Simulation summary

Ag7SnTe6 (R3), 119Sn Mössbauer spectrum by r2SCAN+rVV10 → isomeric shift of Sn referred to CaSnO3 or SnO2 2.67 mm/s, Mössbauer quadrupole splitting of tin -0.06 mm/s, principal component of the electric field gradient at the tin site 0.75 ×10²¹ V/m², asymmetry parameter η of the Sn EFG tensor 0.00
Ba2Rh4SnSb3 (P-4m2, no. 115), recoil-free γ-ray resonance absorption by tin-119 by DFT-r2SCAN → isomeric shift of Sn referred to CaSnO3 or SnO2 1.88 mm/s, Mössbauer quadrupole splitting of tin 1.15 mm/s, principal component of the electric field gradient at the tin site -13.8 ×10²¹ V/m², asymmetry parameter η of the Sn EFG tensor 0.00
Sc2PdSn (P21/m, no. 11), recoil-free γ-ray resonance absorption by tin-119 by DFT-r2SCAN → isomeric shift of Sn referred to CaSnO3 or SnO2 1.78 mm/s, Mössbauer quadrupole splitting of tin -0.82 mm/s, principal component of the electric field gradient at the tin site 9.89 ×10²¹ V/m², asymmetry parameter η of the Sn EFG tensor 0.07
CuSn (Pnma), 119Sn Mössbauer spectrum by DFT-r2SCAN → isomeric shift of Sn referred to CaSnO3 or SnO2 2.30 mm/s, Mössbauer quadrupole splitting of tin 0.73 mm/s, principal component of the electric field gradient at the tin site -8.82 ×10²¹ V/m², asymmetry parameter η of the Sn EFG tensor 0.12
InAlSnF6 (Cm, no. 8), recoil-free γ-ray resonance absorption by tin-119 by r2SCAN+rVV10 → isomeric shift of Sn referred to CaSnO3 or SnO2 3.87 mm/s, Mössbauer quadrupole splitting of tin 1.22 mm/s, principal component of the electric field gradient at the tin site -14.7 ×10²¹ V/m², asymmetry parameter η of the Sn EFG tensor 0.03
La6Zn5Sn (Cmmm, no. 65), recoil-free γ-ray resonance absorption by tin-119 by DFT-r2SCAN → isomeric shift of Sn referred to CaSnO3 or SnO2 1.99 mm/s, Mössbauer quadrupole splitting of tin 0.20 mm/s, principal component of the electric field gradient at the tin site -2.26 ×10²¹ V/m², asymmetry parameter η of the Sn EFG tensor 0.50
Sr2SnS3F2 (Pnma, no. 62), recoil-free γ-ray resonance absorption by tin-119 by DFT-r2SCAN → isomeric shift of Sn referred to CaSnO3 or SnO2 1.36 mm/s, Mössbauer quadrupole splitting of tin 1.51 mm/s, principal component of the electric field gradient at the tin site -17.9 ×10²¹ V/m², asymmetry parameter η of the Sn EFG tensor 0.30
K2Sn2Se5 (C2/c, no. 15), recoil-free γ-ray resonance absorption by tin-119 by r2SCAN+rVV10 → isomeric shift of Sn referred to CaSnO3 or SnO2 1.51 mm/s, Mössbauer quadrupole splitting of tin 0.53 mm/s, principal component of the electric field gradient at the tin site -5.63 ×10²¹ V/m², asymmetry parameter η of the Sn EFG tensor 0.91
Sr4Pd3Sn (Pmm2), 119Sn Mössbauer spectrum by DFT-r2SCAN → isomeric shift of Sn referred to CaSnO3 or SnO2 1.98 mm/s, Mössbauer quadrupole splitting of tin -0.75 mm/s, principal component of the electric field gradient at the tin site 8.16 ×10²¹ V/m², asymmetry parameter η of the Sn EFG tensor 0.82
In3SnS6 (P21/m), 119Sn Mössbauer spectrum by r2SCAN+rVV10 → isomeric shift of Sn referred to CaSnO3 or SnO2 2.60 mm/s, Mössbauer quadrupole splitting of tin -0.48 mm/s, principal component of the electric field gradient at the tin site 5.49 ×10²¹ V/m², asymmetry parameter η of the Sn EFG tensor 0.58
Ca2Ga3Sn (Cm, no. 8), recoil-free γ-ray resonance absorption by tin-119 by DFT-r2SCAN → isomeric shift of Sn referred to CaSnO3 or SnO2 2.01 mm/s, Mössbauer quadrupole splitting of tin -0.64 mm/s, principal component of the electric field gradient at the tin site 7.48 ×10²¹ V/m², asymmetry parameter η of the Sn EFG tensor 0.41
MnNi4Sn (C2/m, no. 12), recoil-free γ-ray resonance absorption by tin-119 by DFT-r2SCAN → isomeric shift of Sn referred to CaSnO3 or SnO2 1.37 mm/s, Mössbauer quadrupole splitting of tin 0.48 mm/s, principal component of the electric field gradient at the tin site 4.98 ×10²¹ V/m², asymmetry parameter η of the Sn EFG tensor 0.98
Nb4SnC2Se (P-6m2, no. 187), recoil-free γ-ray resonance absorption by tin-119 by DFT-r2SCAN → isomeric shift of Sn referred to CaSnO3 or SnO2 1.99 mm/s, Mössbauer quadrupole splitting of tin 2.24 mm/s, principal component of the electric field gradient at the tin site -27.0 ×10²¹ V/m², asymmetry parameter η of the Sn EFG tensor 0.00
Sr2In3Sn (Cm, no. 8), recoil-free γ-ray resonance absorption by tin-119 by DFT-r2SCAN → isomeric shift of Sn referred to CaSnO3 or SnO2 2.09 mm/s, Mössbauer quadrupole splitting of tin -0.72 mm/s, principal component of the electric field gradient at the tin site 8.02 ×10²¹ V/m², asymmetry parameter η of the Sn EFG tensor 0.69
GaSnSe2 (I4/mcm, no. 140), recoil-free γ-ray resonance absorption by tin-119 by r2SCAN+rVV10 → isomeric shift of Sn referred to CaSnO3 or SnO2 3.43 mm/s, Mössbauer quadrupole splitting of tin 2.81 mm/s, principal component of the electric field gradient at the tin site -33.9 ×10²¹ V/m², asymmetry parameter η of the Sn EFG tensor 0.00
Ca3PdSn3Bi2 (P-62m, no. 189), recoil-free γ-ray resonance absorption by tin-119 by r2SCAN+rVV10 → isomeric shift of Sn referred to CaSnO3 or SnO2 2.35 mm/s, Mössbauer quadrupole splitting of tin 1.25 mm/s, principal component of the electric field gradient at the tin site -14.5 ×10²¹ V/m², asymmetry parameter η of the Sn EFG tensor 0.47
La4Ag3Sn (I4/mmm, no. 139), recoil-free γ-ray resonance absorption by tin-119 by DFT-r2SCAN → isomeric shift of Sn referred to CaSnO3 or SnO2 1.94 mm/s, Mössbauer quadrupole splitting of tin 0.16 mm/s, principal component of the electric field gradient at the tin site -1.95 ×10²¹ V/m², asymmetry parameter η of the Sn EFG tensor 0.00
Ba3Zn4Sn2 (C2/m, no. 12), recoil-free γ-ray resonance absorption by tin-119 by DFT-r2SCAN → isomeric shift of Sn referred to CaSnO3 or SnO2 1.88 mm/s, Mössbauer quadrupole splitting of tin 0.47 mm/s, principal component of the electric field gradient at the tin site -5.31 ×10²¹ V/m², asymmetry parameter η of the Sn EFG tensor 0.64
AgCrSnS4 (Imma), 119Sn Mössbauer spectrum by DFT-r2SCAN → isomeric shift of Sn referred to CaSnO3 or SnO2 1.31 mm/s, Mössbauer quadrupole splitting of tin 0.33 mm/s, principal component of the electric field gradient at the tin site -3.98 ×10²¹ V/m², asymmetry parameter η of the Sn EFG tensor 0.30
AgSnGe2Se4 (Fmm2, no. 42), recoil-free γ-ray resonance absorption by tin-119 by DFT-r2SCAN → isomeric shift of Sn referred to CaSnO3 or SnO2 2.92 mm/s, Mössbauer quadrupole splitting of tin -0.07 mm/s, principal component of the electric field gradient at the tin site 0.89 ×10²¹ V/m², asymmetry parameter η of the Sn EFG tensor 0.34
Bi4SnSe7 (P-3m1, no. 164), recoil-free γ-ray resonance absorption by tin-119 by r2SCAN+rVV10 → isomeric shift of Sn referred to CaSnO3 or SnO2 3.74 mm/s, Mössbauer quadrupole splitting of tin 0.01 mm/s, principal component of the electric field gradient at the tin site -0.086 ×10²¹ V/m², asymmetry parameter η of the Sn EFG tensor 0.00
Rh4In3Sn (I4/mmm, no. 139), recoil-free γ-ray resonance absorption by tin-119 by DFT-r2SCAN → isomeric shift of Sn referred to CaSnO3 or SnO2 1.28 mm/s, Mössbauer quadrupole splitting of tin 0.30 mm/s, principal component of the electric field gradient at the tin site -3.59 ×10²¹ V/m², asymmetry parameter η of the Sn EFG tensor 0.00
SrCaSn2O6 (Pmc21, no. 26), recoil-free γ-ray resonance absorption by tin-119 by DFT-r2SCAN → isomeric shift of Sn referred to CaSnO3 or SnO2 0.07 mm/s, Mössbauer quadrupole splitting of tin -0.11 mm/s, principal component of the electric field gradient at the tin site 1.19 ×10²¹ V/m², asymmetry parameter η of the Sn EFG tensor 0.82
Hf3Zr3FeSn2 (P-62m, no. 189), recoil-free γ-ray resonance absorption by tin-119 by DFT-r2SCAN → isomeric shift of Sn referred to CaSnO3 or SnO2 1.70 mm/s, Mössbauer quadrupole splitting of tin -1.10 mm/s, principal component of the electric field gradient at the tin site 13.2 ×10²¹ V/m², asymmetry parameter η of the Sn EFG tensor 0.06